- Nb2Mo3 [P4/mmm], (110)-oriented surface, 4.5 Å film: HSE06 (remark: doubtful: it includes the strain energy of another functional's geometry) surface energy σ 2.98 J m⁻²
- Ba2Ag [Pnma], (010)-oriented surface, 4.8 Å film: PBEsol surface energy σ 0.44 J m⁻²
- AgAuPdSn [P3m1], (11-20)-oriented surface, 4.6 Å film: r²SCAN surface energy σ 0.79 J m⁻²
- ScIn3AlN5 [Imm2], (100)-oriented surface, 6.9 Å film: MACE-MPA-0 (machine-learned potential) surface energy σ 1.33 J m⁻²
- GaBiTe2 [R-3m], (10-10)-oriented surface, 7.6 Å film: LDA (remark: doubtful: it includes the strain energy of another functional's geometry) surface energy σ 0.50 J m⁻²
- LiLuSTe [P3m1], (11-20)-oriented surface, 8.2 Å film: AM05 (remark: doubtful: it includes the strain energy of another functional's geometry) surface energy σ 0.56 J m⁻²
- SnTiO3 [P2_1/m], (010)-oriented surface, 5.6 Å film: r²SCAN+rVV10 surface energy σ 0.87 J m⁻²
- PdBiAs [P2_13], (001)-oriented surface, 12.7 Å film: r²SCAN surface energy σ 0.59 J m⁻²